First-principles data

According to r2SCAN on HSE06 geometries, an oxygen–zirconium defect pair (O_i–Zr_La) in A-type La2O3 (charge 0, spin 1/2, about Cs symmetry, nucleus: La with 7 O at 2.33 to 2.91 Å, 5.29 Å from the atom with the most spin) (remark: this charge is never the stable one; the isotropic part lacks core polarization) has an isotropic ¹³⁹La hyperfine coupling a of -5.99 MHz and an axial ¹³⁹La hyperfine coupling b (A∥ = a + 2b) of 0.44 MHz.